OsCuBa2O6 [I4/mmm] by r2SCANh → net magnetization 0.0 Bohr magnetons per atom
ThMnI6 [R3] by r2SCAN+rVV10 → net magnetization 0.0 Bohr magnetons per atom
Mo3U2Ge4 [P21/c] by DFT-r2SCAN → net magnetization 0.5 Bohr magnetons per atom
KB2AsO6 [Cc] by DFT-r2SCAN → net magnetization 0.0 Bohr magnetons per atom
PbCdNa2 [P63/mmc] by DFT-r2SCAN → net magnetization 0.0 Bohr magnetons per atom
SnPbRbCs [C2/c] by DFT-r2SCAN → net magnetization 0.0 Bohr magnetons per atom
Zr8O [P-3m1] by DFT-r2SCAN → net magnetization 0.0 Bohr magnetons per atom
Gd2SBr2 [R-3m] by r2SCAN+rVV10 → net magnetization 0.0 Bohr magnetons per atom
LiCsF2 [Cmcm] by DFT-r2SCAN → net magnetization 0.0 Bohr magnetons per atom
Ba3CdNb2O9 [P-3m1] by DFT-r2SCAN → net magnetization 0.0 Bohr magnetons per atom
MoWMgO7 [R3] by r2SCAN+U → net magnetization 0.0 Bohr magnetons per atom
GaInIr3S2 [R-3m] by DFT-r2SCAN → net magnetization 0.0 Bohr magnetons per atom
MnCsBr3 [P63/mmc] by DFT-PBE → net magnetization 0.0 Bohr magnetons per atom
V4YP2 [P42/mnm] by DFT-r2SCAN (remark: the magnetic order is undecided) → net magnetization 0.0 Bohr magnetons per atom
ZnMgRb2F6 [Fm-3m] by DFT-r2SCAN → net magnetization 0.0 Bohr magnetons per atom
NO3Cl [Cmc21] by r2SCAN+D4 → net magnetization 0.0 Bohr magnetons per atom
Th2C [Pmmn] by DFT-r2SCAN → net magnetization 0.0 Bohr magnetons per atom
VThB4 [Cmmm] by DFT-PBE → net magnetization 0.0 Bohr magnetons per atom
AgSnF8 [Cc] by DFT-r2SCAN → net magnetization 0.0 Bohr magnetons per atom
AuKS2 [C2/m] by HSEsol → net magnetization 0.0 Bohr magnetons per atom
BiPbTlF6 [P-3] by DFT-r2SCAN → net magnetization 0.0 Bohr magnetons per atom
ZrSm2S5 [Pnma] by DFT-r2SCAN (remark: 4f moments left out) → net magnetization 0.0 Bohr magnetons per atom
Rh5Fe3 [Im-3m] by DFT-r2SCAN → net magnetization 1.9 Bohr magnetons per atom
V8O7F2 [R-3m] by r2SCAN+U+rVV10 → net magnetization 0.0 Bohr magnetons per atom